With DFT-PBEsol, we obtain for a cobalt-on-copper substitution in BaCuSn (P$\bar{6}$m2, no. 187) (sublattice concentration 1/8) a unit cell dimension a of 4.450 Å, a c lattice constant of 5.035 Å, an average nearest-neighbor distance at the 3-coordinate dopant site of 2.502 Å and a relative change in mean atomic volume of -0.493 %. Calculations on Bi substituting for S (next to 3 Ga) in Ga7AlSe6S2 (P3m1) (1 in 6) with HSE06+D3(BJ) (remark: doubtful: it includes the strain energy of another functional's geometry) yield a substitution energy E$_{sub}$ of 2.91 eV. With DFT (r2SCAN), we obtain for a (100) film of Co2PtSi2 (about 13 Å thick (on the ordered crystal's own axes), with Ir for the outermost Co) a mean density of states in a window of roughly ±0.2 eV centred on E$_{F}$ of 0.608 states/eV per atom. Calculations on a neutral Sr vacancy (site 1 of 2) in Sr3LaTaAl3O12 (Amm2) (40-atom cell, from the pure elements) with rMS-RPBEl (remark: doubtful: it includes the strain energy of another functional's geometry) yield a formation enthalpy of 8.31 eV. With DFT-PBEsol, we obtain for a (10$\bar{1}$1) slab of Nb$_{3}$W$_{4}$ (R$\bar{3}$m, no. 166) (7.7-Å-thick slab) a γ$_{surf}$ of 3.67 J/m². Calculations on a (11$\bar{2}$0) slab of SrMgZn (P$\bar{6}$m2, no. 187) (4.8-Å-thick slab) with DFT-PBEsol yield a γ$_{surf}$ of 0.63 J/m². Calculations on a (100) slab of Cs$_{2}$MoOCl$_{5}$ (I4mm, no. 107) (7.2-Å-thick slab) with DFT (r2SCAN) yield a net spin moment of 0.11 μB/atom. With r2SCAN+D3(BJ), we obtain for neutral sulfur on the selenium site (site 2 of 8) in TiSn$_{4}$S$_{2}$Se$_{8}$ (P3m1, no. 156) (60-atom supercell) a mean outward displacement of first-shell atoms from the defect site of -0.026 Å.